DFT results

ZrCl3 (space group No. 193), -3.6% biaxial strain in the (10-10) plane | PBE+D3(BJ) | E_strained − E_unstrained: 15.89 meV/atom | ⟨σ∥⟩ (tension positive): -2.741 GPa
HfZr3CN3 (space group No. 160), +1.5% uniaxial strain along [1-100] | PET-OMat-S (machine-learned potential) | E_strained − E_unstrained: 2.787 meV/atom | uniaxial stress (tension positive): 4.901 GPa